Calculated properties

According to DFT-r2SCAN, Ga2RuPa in P21/m has a 450 nm reflectance of 53 %, a 550 nm reflectance of 55 %, a 633 nm reflectance of 53 % and a 650 nm reflectance of 53 %.